Computed values

Crystal & Space group & Case & Method & Volume [Å³/atom] \\
\hline
ordered Sn0.25Ge0.125Si0.625 & Pmm2, orthorhombic & - & HSE06 & 24 \\
SrCu2O2 & I4_1/amd, tetragonal & -1% uniaxial strain along [001] & PBEsol & 14 \\
ordered Cd0.4Zn0.6O & Cm, monoclinic & -1.2% uniaxial strain along [100] & r2SCAN & 13 \\
HfSn2 & I4/mcm, tetragonal & - & PET-OMat-S (machine-learned potential) & 25 \\